monoclinic C14H24N2NiO15P4 (#15), at 4 GPa | r²SCAN+rVV10 | magnetic moment per atom 0.03 μB/atom
CoNiCu (P3m1), at 12 GPa | PBEsol+SOC | magnetic moment per atom 0.67 μB/atom
trigonal V2Sn2S3Se5 (#156), ferromagnetic (10-10) planes stacked antiferromagnetically | MGGAC | magnetic moment per atom 0.00 μB/atom
SnMnCrO6 (P312) | r²SCAN | magnetic moment per atom 0.56 μB/atom
cubic Hf2CrMn (#225), uniaxial ε_[111] = -3%, ε⊥ = 0 | HSE06 | magnetic moment per atom 0.72 μB/atom
tetragonal FeCo2Ni (#119), -0.8% (001) biaxial strain | HISS (remark: doubtful: the run may have ended in a false, metastable or unconverged electronic or spin state) | magnetic moment per atom 1.77 μB/atom
hexagonal Ni7Ge (#187), +3.6% biaxial strain parallel to (0001), zero out-of-plane strain | HSE06 (remark: doubtful: the cell isn't fully relaxed) | magnetic moment per atom 0.72 μB/atom
rhombohedral Co2In3MnS8 (#166) | PBEsol+SOC | magnetic moment per atom 0.65 μB/atom